Computed values

N on Al's site in wurtzite AlN (P63mc) (charge +2, atom: Al with 4 N at 1.85 to 2.05 Å, 3.1 Å from the defect) was studied in r2SCAN meta-GGA, where its Al Bader charge q (ground state) equals 2.39 e and its Δq_Bader(Al) relative to the pristine bulk equals -0.01 e.
A surface Al atom (bonded to 3 O, and to Cl of the adsorbate; 0.2 Å below the adsorbate-free surface's top heavy atom) beside reacted TiCl4 (split into Cl3Ti (on Al and O) and Cl (on Al)) on bare amorphous Al2O3 (coverage 0.90 per nm²) was studied in r2SCAN on r2SCAN+rVV10 geometries (remark: one small patch, and a learned potential made the glass; other products may be lower), where its ground-state q_Bader(Al) equals 2.46 e and its atoms-in-molecules (AIM) charge on Al with the core vacancy present and its charge counted equals 2.87 e.
Within r2SCAN meta-GGA, interstitial Al in amorphous SiO2 (net charge +3, mean of per-cell minimum-energy sites) (remark: a learned potential made the glass) is found to have an Al Bader charge of 2.60 e and a total magnetic moment of 0 μ_B.
Within r2SCAN meta-GGA, an added Al atom (bonded to 1 O at 1.87 Å, 1 C at 2.07 Å and 1 Al at 2.83 Å; in the electrode's outer plane) at Al on Ti's site (in the electrode's outer plane) in a stack of a-HfO2 between two Ti3AlC(001) contacts (remark: one small model of the interface; the stack's own moments are left out) is found to have a q_Bader(Al) in the ground state of 1.44 e.
Within r2SCAN meta-GGA, an extra Al atom in amorphous TiSi2O6 (charge +3, mean over cells' lowest sites) (remark: a learned potential made the glass) is found to have an Al Bader charge of 2.61 e and a total magnetic moment of 0 μ_B.
The Al_Ga-Al_Ga associate in InGaZnO4 (IGZO) (P2/m) (Ga and Zn ordered in rows, charge 0, atom: Al with 5 O at 1.81 to 2.07 Å, part of the defect) was studied in r2SCAN meta-GGA, where its Al Bader charge q (ground state) equals 2.50 e.
Within r2SCAN on r2SCAN+rVV10 geometries, a surface Al atom (bonded to 8 Ni and 5 Al, and to C of the adsorbate; 2.0 Å below the adsorbate-free surface's top heavy atom) beside reacted CF (split into C (on Al and Ni) and F (on Al)) on bare NiAl(110) (coverage 1.08 per nm²) (remark: other products may be lower) is found to have a ground-state q_Bader(Al) of 1.89 e and an atoms-in-molecules (AIM) charge on Al with the core vacancy present and its charge counted of 0.30 e.
An Al atom (in CH3AlCl; bonded to C and Cl, and to 2 Ru of the surface) of reacted AlMeCl2 (split into CH3AlCl (on Ru) and Cl (on Al and Ru)) on clean RuAl(110) slab (surface coverage 1.00 nm⁻²) was studied in r2SCAN on r2SCAN+rVV10 geometries (remark: other products may be lower), where its ground-state q_Bader(Al) equals 1.99 e, its atoms-in-molecules (AIM) charge on Al with the core vacancy present and its charge counted equals 1.18 e and its number of electrons gained by the adsorbate on core-hole formation from Bader analysis, which overestimates the charge transfer equals 1.58.